First-principles data

Q: What does LC-ωPBE-D3(BJ)/SMD//B3LYP-D4 with no outer waters give for the aqueous conversion of [MoO3(C6H5O)(OH)]²⁻ (distorted trigonal bipyramidal, singlet, ligand bound by 1 phenolic O) to [MoO3(C6H5O)(OH)]²⁻ (trigonal bipyramidal, singlet, ligand bound by 1 phenolic O) (ligand, in any protonation state: phenolate) (remark: not checked against measurements)?
A: The ΔG⦵ at 25 °C is 13.7 kJ/mol.